{"compound": "hydroxylated (101) face of α-cristobalite SiO2 with 4.9 OH nm⁻² present as single silanols", "system": "band of the Hf-Cl stretch of Cl bonded to Hf (one mode per cell) at the reacting site after the step Hf-O-H* + HfCl4 → Hf-O-HfCl3* + HCl (earlier: HfCl4 binds at O-H and loses Cl as HCl, then H2O replaces the grafted group's Cl with OH, releasing HCl (three times)), slab model with a cell area of 1.6 nm²", "method": "r2SCAN+rVV10", "remark": "the product may have lower forms; less sure, as it couples to atoms that were held", "portion of the band attributable to the stated motion [%]": 75}
{"compound": "amorphous ternary oxide containing indium and gallium in a mole ratio of 1 to 1", "system": "O atom (bonded to 4 In; to 2 In and 1 Ga without the defect; 2.53 Å from the defect) at interstitial H (charge -1; as H on metal; nearest metals Ga at 1.8 Å, In at 1.9 Å, In at 3.0 Å, In at 3.6 Å and In at 3.7 Å)", "method": "HSE06 on r2SCAN geometries", "remark": "such values missed their lab check; a learned potential made the glass; usually not the lowest form at this charge; includes a lasting rearrangement of the glass; the sign means little, as η is near 1", "¹⁷O QCC (C_Q) [MHz]": -1.27}
{"compound": "amorphous ternary oxide containing indium and zinc in a mole ratio of 5 to 1", "system": "In atom (bonded to 5 O; to 6 O without the defect; 2.34 Å from the defect) at an O vacancy holding two H (charge 0; as two H on metals; the missing O was bonded to 3 In; nearest metals In at 1.8 Å, In at 2.2 Å, In at 2.3 Å, In at 3.1 Å and In at 3.3 Å)", "method": "r²SCAN", "remark": "such values missed their lab check, which had only other elements; a learned potential made the glass; includes a lasting rearrangement of the glass", "nuclear quadrupole interaction constant C_Q(¹¹⁵In) [MHz]": -100, "asymmetry parameter η of the electric field gradient tensor": 0.88}
{"compound": "product complex of the gas-phase protolysis Pt(CH3)3Cp + HCl → Pt(CH3)3Cl + CpH", "system": "multiplicity = 1", "method": "ωB97X-D3(BJ)", "H-C internuclear distance for the bond formed in going from reactants to products [Å]": 1.11, "H–C Mayer BO (bond made in the reaction)": 0.91}
{"compound": "CH3NCCH2 adsorbed on Al/Cu-terminated η2-CuAl (001) (b < c < a axis convention)", "method": "detailed balance with unit sticking on rev-vdW-DF2", "remark": "this method missed its lab check on binding energies", "log10 of the thermal desorption rate constant k_des in s⁻¹ at 200 °C": -9.8, "log10 of the thermal desorption rate constant k_des in s⁻¹ at 300 °C": -4.8, "log10 of the thermal desorption rate constant k_des in s⁻¹ at 400 °C": -1.3}
{"compound": "S diffusion along the Σ27 (115)[1-10] symmetric tilt grain boundary in fcc Cu", "method": "GGA-PBEsol", "remark": "the same calculation in r2SCAN missed its lab check", "migration energy of the S–vacancy pair on Cu sites along [1-10] [eV]": 0.60, "migration energy of the S–vacancy pair on Cu sites along [55-2] [eV]": 0.68, "Em of the S interstitial/interstitialcy along [1-10] [eV]": 0.42, "Em of the S interstitial/interstitialcy along [55-2] [eV]": 1.38}
{"compound": "clean Mo(110)", "system": "one impact of a neutral 75 eV Ar atom, perpendicular impact, aimed 0.87 Å laterally from a surface Mo atom at the very top and 0.84 Å from a deeper Mo atom 2.1 Å beneath the top, 0 K slab", "method": "r2SCAN molecular dynamics", "remark": "one trajectory, not a mean", "exit energy of the reflected Ar [eV]": 2.37, "kinetic energy of reflected argon normalised to its impact energy (E/E0) [%]": 3.2, "final polar angle of the scattered Ar atom relative to the surface normal [degrees]": 13, "angular deflection of the scattered argon from its initial direction [degrees]": 167}
{"compound": "gaseous RhOF", "system": "name: fluorooxorhodium", "method": "binary-encounter-Bethe (BEB) theory on G0W0 levels//ωB97X-D3(BJ)", "remark": "not checked against measurements", "Maxwellian-averaged ionization rate coefficient at an electron temperature of 2 eV [m³/s]": 1.4e-16, "Maxwellian-averaged ionization rate coefficient at an electron temperature of 3 eV [m³/s]": 1.3e-15, "Maxwellian-averaged ionization rate coefficient at an electron temperature of 5 eV [m³/s]": 9.4e-15, "Maxwellian-averaged ionization rate coefficient at an electron temperature of 10 eV [m³/s]": 5.2e-14}
{"compound": "first transition state in the aqueous oxidation of the Si-Si bond of Si(SiH3)2F-SiH3 (a cluster model of silicon) by H2O2 with F⁻", "system": "3 further explicit waters, etchant at 1 mol/L, its parts already together, multistep oxidation; at this point: Si-O forms and H transfer", "method": "ωB97M-V/SMD//B3LYP-D4", "Si-Si WBO (bond to leaving group)": 0.95, "partial charge on the central Si from IAO population analysis [e]": 0.55, "IAO charge on the leaving Si [e]": 0.37, "Wiberg bond index of the forming Si–O bond": 0.27}
{"compound": "wurtzite GaN", "space_group": "P63mc", "system": "Mn on Ga's site next to S on N's site, charge +1, Cs symmetry", "method": "HSE06 at r2SCAN's lattice", "mean separation of the defect's sulfur atom from 3 neighbouring gallium atoms [Å]": 2.244}
{"compound": "clean Ir(111)", "system": "ordered monolayer of the carboxylic acid C7H5F9O2 (R-COOH → RCOO* + ½ H2, R = 1H,1H,2H,2H-perfluorohexyl), areal density 2.62 nm⁻², 1-molecule supercell", "method": "rev-vdW-DF2", "remark": "this kind of calculation missed its lab check", "molecular layer thickness, taken as the vertical distance from the uncoated surface's top atom to the layer's top atom, H not counted [Å]": 8.5}
{"compound": "Cl-covered In0.5Ga0.5As(110) at a coverage of 4.1 Cl atoms/nm², starting from the clean surface", "system": "removal of one surface atom as InCl(g), in-plane supercell area: 1.46 nm2", "method": "r2SCAN+rVV10", "remark": "not checked against measurements; a rebuilt layer, which a real surface needn't reach; an upper bound; the alloy is an ordered stand-in", "removal energy at the easiest site found, with any ligands taken from the surface [eV]": 2.92}